DFT results

HSE06+D3(BJ) gives 3R-Lu2CCl2 (under 1.5 GPa pressure) (remark: without LO-TO splitting) an ω_max(Γ) of 578 cm⁻¹.
DFT (PBEsol) gives La3YLu2Se3S3 (Cm) (remark: without LO-TO splitting) an ω_max(Γ) of 301 cm⁻¹.